When the aqueous conversion of [Pb(C3H4N2)(OH)(H2O)2]⁺ (distorted seesaw, singlet, ligand bound by 1 ring N, protonated at ring N) to [Pb(C3H4N2)(OH)]⁺ (bent, singlet, ligand bound by 1 ring N, protonated at ring N) (balanced by liquid water; ligand, in any protonation state: pyrazole) is calculated with PBE0-D3(BJ)/SMD//B3LYP-D4 with no outer waters (remark: not checked against measurements), the standard Gibbs energy change at 25 °C is 6.5 kJ/mol.
When the C11b MoSi2(110) / about 10 Å of melt-quenched TaN / C11b MoSi2(110) junction (3 small samples computed, value for the lowest in energy, bottom layer written first and top layer last, close-packed atomic rows parallel) is calculated with PBEsol + Landauer transport (remark: the same calculation in r2SCAN missed its lab check on sharp joins of pure metals; a learned potential made the glass; sensitive to the cell, as the crystal has few channels), the specific resistance is 15.5 fΩ m², the mean electron reflection probability is 65.3 % and the Landauer conductance per area is 0.04225 ×10¹⁵ S/m².
We ran HSE06 on a-SiO2/a-InGaZnO4 interface with a nearby oxygen vacancy (mixed Ga/In/Zn coordination (1/1/1), 3.1 Å inside a-InGaZnO4 from interface 2) (remark: one site in one model; a metastable level; the glass itself may hold the carrier; not converged with the cell's size; a lower structure may be missing; this method missed its lab check) and found that its transition level above valence band of amorphous InGaZnO4 (+2/+1) is 2.44 eV, its transition level below conduction band of amorphous InGaZnO4 (+2/+1) is 0.18 eV, its transition level above valence band of amorphous SiO2 (+2/+1) is 3.61 eV and its transition level below conduction band of amorphous SiO2 (+2/+1) is 3.86 eV.
We ran HSE06 on carbon-vacancy-assisted migration of carbon-site boron in 4H-carborundum (path: the lowest for long-range travel within one plane, charge -1) (remark: a rival form or path lies close; not checked against measurements) and found that its lowest principal value of the saddle's elastic dipole less the ground state's orientation average (positive if it expands the crystal) is -12.5 eV, its middle principal value of the saddle's elastic dipole less the ground state's orientation average (positive if it expands the crystal) is -11.4 eV and its highest principal value of the saddle's elastic dipole less the ground state's orientation average (positive if it expands the crystal) is 30.3 eV.
When electron ionization of gaseous NbO(NH2) with neutral loss of NbO to leave NH2⁺ and 2 free electrons is calculated with ωB97M-V//ωB97X-D3(BJ) (remark: not checked against measurements), the thermochemical threshold energy at 0 K is 14.78 eV.
When the first transition state in the aqueous oxidation of the Ge-H bond of Ge(SiH3)F2-H (a cluster model of SiGe) by H2O2 (3 further explicit waters, etchant at 1 mol/L, multistep oxidation; at this point: Ge-O forms and H transfer) is calculated with ωB97M-V/SMD//B3LYP-D4, the Ge-H Wiberg bond order (bond to the leaving group) is 0.91, the intrinsic atomic orbital charge on the central Ge is 1.09 e, the intrinsic atomic orbital charge on the leaving H is -0.10 e and the Ge-O Wiberg bond order (forming bond) is 0.35.
When the reaction OH(surface) + HCl(g) → Cl(surface) + H2O(g) on hydroxylated rutile SnO2(110), with 4.7 terminal OH and 4.7 bridging OH per nm², after replacing 0.8 OH per nm² by Cl (surface area of 1.29 nm² per cell) is calculated with rev-vdW-DF2//r²SCAN+rVV10 (remark: not checked against measurements; sensitive to the slab's thickness), the mean reaction energy (from zero up to this coverage) is -0.35 eV.
We ran PBEsol ΔSCF on r²SCAN geometries on a sulfur–fluorine defect pair (S_O–F_i) in monoclinic hafnium dioxide (#14) (charge +1, on the O site with 3 Hf at 2.04 to 2.14 Å, atom: F with 3 Hf at 2.16 to 2.44 Å, 5 O at 2.36 to 2.75 Å and 1 S at 2.58 Å, part of the defect) (remark: such values missed their lab check, which had only other elements) and found that its core-level F 1s binding-energy shift (relative to F on O's site at charge +1) is -1.28 eV.
We ran transition-state theory on HSE06-D3(BJ)//r²SCAN+rVV10 on the reaction O-H* + Hf(NMe2)4 → O-Hf(NMe2)3* + HNMe2 (Hf(NMe2)4 = tetrakis(dimethylamido)hafnium) on native oxide of molybdenum, modeled as amorphous MoO3 with 4.1 OH per nm² (surface cell area 1.46 nm², p = 10 Pa) (remark: r2SCAN+rVV10 missed its lab check on sticking probabilities; a structure isn't fully relaxed; an electron probably moves on adsorption; an upper limit; its electronic state is in doubt; no saddle was found; one patch of a glass that a learned potential made; the path was followed in a higher electronic state) and found that its log10 of the net rate per site in s⁻¹, ignoring competing reactions (150 °C) is 4.1, its log10 of the net rate per site in s⁻¹, ignoring competing reactions (250 °C) is 4.1, its log10 of the net rate per site in s⁻¹, ignoring competing reactions (350 °C) is 4.0 and its log10 of the net rate per site in s⁻¹, ignoring competing reactions (450 °C) is 4.0.
We ran DD-r²SCAN on a vacancy of Mg next to a vacancy of Mg in MgO (Fm-3m) (in its lowest form at each charge) (remark: not checked against measurements) and found that its relaxation volume (charge -2, Fermi level at the valence band top) is 6.8 Å³ and its relaxation volume (charge -2, Fermi level at the conduction band bottom) is -13.9 Å³.
We ran PW6B95-D3(BJ)//ωB97X-D3(BJ) on the reactant complex of the gas-phase ligand exchange Pt(CH3)3Cp + AlH3 → PtH(CH3)2Cp + AlH2(CH3) (singlet) (remark: not checked against measurements; a run didn't converge) and found that its enthalpy at 298 K relative to the separated reactants is -73.5 kJ/mol.
We ran ωB97X-D3(BJ) on the gas-phase ligand-exchange reaction TiF4 + Al(CH3)3 → Ti(CH3)F3 + Al(CH3)2F and found that its Ti-F distance (reacting bond in the first reactant) is 1.74 Å, its Ti-F Mayer bond order (reacting bond in the first reactant) is 0.98, its Hirshfeld charge on the Ti in the first reactant is 0.84 e, its Al-C distance (reacting bond in the second reactant) is 1.96 Å, its Al-C Mayer bond order (reacting bond in the second reactant) is 1.05 and its Hirshfeld charge on the Al in the second reactant is 0.59 e.
We ran ωB97M-V//ωB97X-D3(BJ) on the gas-phase dissociation AlMe2(NSi2H6) → AlMe2 + NSi2H6 (remark: not checked against measurements) and found that its bond dissociation energy at 0 K is 5.04 eV.
When one N2 molecule in amorphous Si2N2O (at one cell's bottleneck, in a ring of 6 Si, 5 N and 1 O atoms, centred 1.88 Å from the nearest atom of the undisturbed glass, closest contact N to O 2.18 Å, at the transition state) is calculated with r²SCAN+rVV10 (remark: a learned potential made the glass; for the intact gas, which may also react with the glass), the Bader charge of the molecule is -0.17 e, the bond length in the molecule is 1.126 Å, the largest displacement of an atom of the glass is 0.45 Å and the strain energy of the glass is 0.96 eV.
When the Si-terminated TiSi(210) slab with SiI2 adsorbed (bulk axes b < c < a) is calculated with r²SCAN+rVV10//rev-vdW-DF2 (remark: the same calculation in rev-vdW-DF2 missed its lab check; a bond is so stretched that an adsorbate may be little more than its pieces), the adsorption energy (negative if bound) is -3.13 eV and the formation energy (against HI(g), SiH4(g) and H2(g)) is -2.95 eV.
When tetrakis(dimethylamido)hafnium adsorbed on a full inhibitor layer of butanethiol (bound by BuSH → C4H9S* + ½ H2; 5.4 per nm²), less one molecule per cell, on clean Pt(111) surface (A = 1.67 nm² per cell) is calculated with r²SCAN+rVV10 (remark: not checked against measurements), the molecular adsorption energy (negative if bound) is -0.76 eV.
We ran r2SCAN on an O atom (bonded to 1 In, 1 Ga and 1 Zn; to 1 In, 1 Ga and 2 Zn without the defect; 3.69 Å from the defect) at interstitial H (charge -1; as a hydroxyl; nearest metals In at 2.5 Å, In at 2.6 Å, Zn at 2.6 Å, Zn at 2.8 Å and In at 2.9 Å) in amorphous InGaZnO_x (In/Ga/Zn molar ratio 1/1/2) (remark: such values missed their lab check; a learned potential made the glass; metals trap two of the electrons, and in HSE06 such forms are almost never as stable as charge +1) and found that its quadrupole coupling C_Q of ¹⁷O is 4.56 MHz and its field-gradient asymmetry η is 0.24.
When the sublimation Zn3(C6H12NO)3(Me)3(s) → Zn3(C6H12NO)3(Me)3(g) (C6H12NO has SMILES CC([O-])=NC(C)(C)C) (2 formula units per primitive cell of the P-1 molecular crystal) is calculated with r²SCAN-D4//rev-vdW-DF2 (remark: the same calculation in rev-vdW-DF2 missed its lab check on differences between like compounds), the static sublimation energy (no vibrations) is 141.0 kJ/mol, the sublimation enthalpy at 298 K (estimated as the static energy minus 2RT) is 136.0 kJ/mol and the D4 dispersion part of the static sublimation energy is 97.4 kJ/mol.
When the reaction PhSH → SPh* + H* (by S-H scission, opening one of the surface's Si-O bonds; PhSH = benzenethiol) on methylated a-SiO2 (SiOCH model) with 2.8 Si-CH3 and 1.4 OH per nm² (surface cell area 1.45 nm², p = 10 Pa) is calculated with transition-state theory on optB88-vdW//r²SCAN+rVV10 (remark: r2SCAN+rVV10 missed its lab check on sticking probabilities; one patch of a glass that a learned potential made; the saddle may be that of another motion; the slab may have a lower form; with estimated vibrations), the log10 of the rate constant of the reaction from the adsorbed state in s⁻¹ (250 °C) is -9.9.
We ran ωB97M-V/SMD//B3LYP-D4 on the first activated complex in the rupture of the V-O bond of the V2O5 model cluster VO(OH)2-OVO(OH)2 by the combined action of HF and H3O⁺ in aqueous medium (3 further explicit waters, etchant at 1 mol/L, its parts already together, a path on which the metal first binds the new group; at this point: V-F forms and H transfer) and found that its V-O Wiberg bond order (bond to the leaving group) is 0.76, its intrinsic atomic orbital charge on the central V is 1.52 e, its intrinsic atomic orbital charge on the leaving O is -0.73 e and its V-F Wiberg bond order (forming bond) is 0.17.
When the gas-phase reaction NbH5 → NbH4 + H is calculated with PBE0-D3(BJ), the Nb-H distance to the leaving ligand in the reactant is 1.774 Å, the total Wiberg-Mayer bond order to the leaving ligand is 0.93, the relaxed force constant of the bond that breaks is 186 N/m, the Bader charge on the leaving ligand in the reactant is -0.48 e and the electronic dissociation energy to unrelaxed fragments is 297 kJ/mol.
We ran r²SCAN+rVV10 on the reaction Mg-O + HF → Mg-F + H-O of one molecule with one Mg-O bond in MgSiO3 in the amorphous state (at one 3.05 Å bond picked as typical, with the attacked Mg bonded to 5 O, and the leaving O to 2 Si at angles of 77° and 149° to the bond, at the transition state) (remark: a learned potential made the glass; other bonds change too; the attacked bond doesn't fully break) and found that its imaginary wavenumber with the rest of the glass held still is 262 cm-1, its distance from the attacked Mg to the leaving O is 3.01 Å, its distance from the attacked Mg to the molecule's F is 1.95 Å, its distance from the molecule's F to the transferred H is 2.13 Å and its distance from the leaving O to the transferred H is 0.99 Å.
When an extra Na atom in amorphous LaAlO3 (charge +1, Fermi level at mid-gap, mean over cells' lowest sites) is calculated with r2SCAN (remark: not checked against measurements; a learned potential made the glass), the solution energy (against bulk Na) is -1.03 eV and the solution energy (against a free Na atom) is -2.11 eV.
When an In atom (bonded to 6 O at 2.06 to 2.47 Å) in amorphous InGaZnO_x (In/Ga/Zn molar ratio 1/2/1) (defect-free quenched configuration #3) is calculated with r²SCAN with semicore states (remark: such values missed their lab check, which had only other elements; a learned potential made the glass), the quadrupole coupling C_Q of ¹¹⁵In is 280 MHz.
We ran transition-state theory on ωB97M-V//r²SCAN+rVV10 on the reaction [C2H3O2]* + HfCp(NMe2)3 → NMe2* + [C2H3O2]Hf(C5H5)(NMe2)2 (HfCp(NMe2)3 = (cyclopentadienyl)tris(dimethylamido)hafnium) at a full inhibitor layer of acetic acid (bound by AcOH + NH2* → C2H3O2* + NH3; 4.3 per nm²), less one molecule per cell, on amorphous Si3N4 with 4.3 NH2 and 4.3 NH per nm² (1.16 nm² cell, gas at 10 Pa) (remark: not checked against measurements; from a constrained structure, not a true saddle; its edge-sharing tetrahedra may be unusually reactive; one patch of a glass that a learned potential made; the separated products may be too high; the slab has a lower form; with estimated vibrations) and found that its log10 of the net rate per site in s⁻¹, ignoring competing reactions (150 °C) is -11.5, its log10 of the net rate per site in s⁻¹, ignoring competing reactions (250 °C) is -10.3 and its log10 of the net rate per site in s⁻¹, ignoring competing reactions (350 °C) is -9.4.
When a freestanding 1.88 nm thick membrane with (110) surface orientation, made of cubic scandium trialuminide (#221) (13 atomic layers, Al-terminated on both sides, T = 300 K, transport along [001]) is calculated with PBEsol on rescaled r²SCAN geometries (remark: not checked against measurements), the ballistic conductance per width (Fermi level shifted by -0.2 eV) is 13.4 G₀/nm, the ballistic conductance per width (Fermi level shifted by -0.1 eV) is 13.1 G₀/nm, the ballistic conductance per width (Fermi level shifted by +0.1 eV) is 11.5 G₀/nm and the ballistic conductance per width (Fermi level shifted by +0.2 eV) is 11.4 G₀/nm.
When a Ga atom (bonded to 4 O; 2.85 Å from the defect) at an O vacancy (charge 0; the missing O was bonded to 3 Ga; nearest metals Ga at 1.5 Å, Ga at 1.7 Å, Ga at 2.0 Å, Ga at 2.8 Å and Ga at 3.1 Å) in Ga2O3 in the amorphous state is calculated with r2SCAN (remark: not checked against measurements; a learned potential made the glass; with the core hole its sign may differ), the initial-state Ga 1s binding-energy shift (relative to its element's mean in the defect-free film) is 1.03 eV and the initial-state Ga 1s binding-energy shift (relative to the same atom without the defect) is 0.37 eV.
We ran r2SCAN on an O atom (bonded to 4 Zn at 1.95 to 2.09 Å) in a-Ga-Zn-O (cation ratio Ga:Zn = 1:5) (defect-free quenched configuration #2) (remark: such values missed their lab check; a learned potential made the glass; the sign means little, as η is near 1) and found that its quadrupole coupling C_Q of ¹⁷O is -2.01 MHz and its field-gradient asymmetry η is 0.98.
We ran HSE06 on r²SCAN geometries on an O atom (bonded to 1 In and 2 Ga; to 1 In, 2 Ga and 1 Zn without the defect; 3.32 Å from the defect) at an O vacancy (charge 0; the missing O was bonded to 1 In, 1 Ga and 2 Zn; nearest metals Zn at 1.8 Å, Ga at 1.9 Å, In at 2.0 Å, Zn at 2.5 Å and Zn at 3.7 Å) in amorphous InGaZnO4 quenched at 270 K/ps (remark: such values missed their lab check; a learned potential made the glass) and found that its quadrupole coupling C_Q of ¹⁷O is 3.38 MHz.
When an aluminum–tin defect pair (Al_Si–Sn_Si) in elemental silicon (lowest-energy structure taken separately for each charge) is calculated with HSE06 (remark: the pair may not be bound), the transition level above the valence band top at a hydrostatic volume change of -1.5% (0/-1) is 0.208 eV, the transition level above the valence band top at a hydrostatic volume change of +1.5% (0/-1) is 0.212 eV, the transition level above the valence band top at -2% biaxial strain in the (001) plane in the most favourable orientation (0/-1) is 0.161 eV, the transition level above the valence band top at +2% biaxial strain in the (001) plane in the most favourable orientation (0/-1) is 0.081 eV, the transition level above the valence band top at -1% strain under uniaxial stress along [110] in the most favourable orientation (0/-1) is 0.174 eV and the transition level above the valence band top at +1% strain under uniaxial stress along [110] in the most favourable orientation (0/-1) is 0.197 eV.
When zinc blende GaN doped with 16.7% Er on the cation sites (no applied stress, one SQS realization with cell contents Ga40Er8N48) is calculated with HSE06 on r²SCAN+rVV10 geometries (remark: this method missed its lab check; 4f levels left out), the calculated band gap (counting any defect levels) is 3.12 eV.
When gaseous HCl (name: hydrogen chloride) is calculated with r²SCAN-D4//ωB97X-D3(BJ) (remark: not checked against measurements; the ion is at best metastable), the adiabatic electron affinity (the anion is in loosely held pieces) is -0.40 eV and the anion vertical detachment energy (the anion is in loosely held pieces) is 2.33 eV.